DFT results

crystal; symmetry; case; experiment; functional; remark; result
Ba1 Fe1 O6 Sc1 Sr1; F4̄3m, No. 216; -; -; DFT (r2SCAN); -; energy of formation -2.77 eV/atom
ordered In₀.₈₇₅Ga₀.₁₂₅P₀.₂₅As₀.₇₅; Pmm2, No. 25; -; -; PET-MAD-S 1.6 (machine-learned potential); -; energy of formation -0.38 eV/atom
ordered GeS₀.₆₂₅Se₀.₁₂₅Te₀.₂₅; P2/m, No. 10; -; -; MACE-MPA-0 (machine-learned potential); -; volume 22.2 Å³/atom
Au3 Cu3 P2 S8; P1, No. 1; -; -; DFT (PBEsol); -; calculated smallest direct gap 1.307 eV
M-type GdTaO4; C2/c; -; -; DFT (r2SCAN); -; largest spin moment on one atom 6.752 μB
Nb2CoAl3; Cmmm; -; -; DFT (r2SCAN); -; "density of states within about 0.2 eV of the Fermi level 0.478 states/eV per atom; spin polarisation near the Fermi level -18.12 %; largest spin moment on one atom 1.709 μB"
tetragonal CHN; I4mm; at 4 GPa; -; HSE06+D3; doubtful; hole mass (harmonic mean over directions) 1.931 m_e
Ga4 In3 N7; R3m, No. 160; -; -; PET-OMAD-S (machine-learned potential); -; "shear modulus (Hill average) 69.79 GPa; Young's modulus (Hill average) 181.6 GPa; elastic constant C11 257.0 GPa; elastic constant C12 99.64 GPa; elastic constant C13 85.65 GPa; elastic constant C33 316.3 GPa"
Ni4 Pt1 Rh5; P3m1, No. 156; -; -; HSE12; -; calculated band gap 0.00 eV
cubic double perovskite strontium aluminum tantalate; -; +1.5% biaxial strain in the (110) plane, other dimensions held; -; hybrid DFT (HSE06); -; calculated band gap 4.68 eV
Mo1 Se3 Te1 Ti1; Cm, No. 8; on the lattice of HfTiSe3Te; -; DFT (LDA); -; density of states within about 0.2 eV of the Fermi level 0.921 states/eV per atom
TaFeGa5; P4/mmm; -0.75% biaxial strain in the (001) plane; -; DFT (r2SCAN); -; volume 15.0 Å³/atom
4H-ZnS; P63mc; -; ZnS (phase not stated): hole mass = 0.59 m_e; DFT (r2SCAN); -; hole mass (harmonic mean over directions) 0.441 m_e
Ir1 La1 Pd1; Imma, No. 74; -; -; r2SCAN+SOC; -; calculated band gap 0.00 eV
Bi1 Cu2 La1 O2 Se2; Cmm2, No. 35; on the lattice of LaCu2BiO2Te2; -; hybrid DFT (HSE06); -; calculated band gap 1.19 eV
Al2 Co1 Cr1 Pt2 Ti2; Pmmm, No. 47; +1.5% uniaxial strain along [100]; -; DFT (r2SCAN); doubtful; net moment 0.13 μB/atom
Al8 Pb1; I4/mmm, No. 139; on the lattice of Al8Ge; -; SCAN+rVV10; -; density of states within about 0.2 eV of the Fermi level 0.389 states/eV per atom
Au3PSe4; Pmn21; -; -; r2SCAN+rVV10; doubtful: it includes the strain energy of another functional's geometry; energy of formation 0.05 eV/atom
Ge3 In1 Ir4 Y2; P4̄m2, No. 115; -; -; DFT (r2SCAN); -; "density 11.53 g/cm³; mean distance to the nearest neighbour 2.607 Å; lattice constant a 4.155 Å; lattice constant c 10.67 Å; mean distance from the Y site to its 16 nearest neighbours 3.277 Å"
ordered Hg₀.₂Zn₀.₈Se₀.₂Te₀.₈; Cm, No. 8; at 6 GPa; -; Stillinger-Weber (force field); -; volume 25.9 Å³/atom
Mg1 Pb2 S1 Se2; Cmc2₁, No. 36; -; -; PET-OMat-S (machine-learned potential); -; bulk modulus 25 GPa
Fe2 Pd6 V1; Fmmm, No. 69; -3% uniaxial strain along [001]; -; DFT (PBEsol); doubtful; volume 13.6 Å³/atom
MoIrCo5Al; Amm2; -1.5% biaxial strain in the (100) plane, other dimensions held; -; DFT (r2SCAN); doubtful: the average over energy may be far from the value at the Fermi level itself, and can even change the other way; density of states within about 0.2 eV of the Fermi level 1.066 states/eV per atom
Zr2C; P-3m1; -; -; DFT (r2SCAN); -; volume 17.5 Å³/atom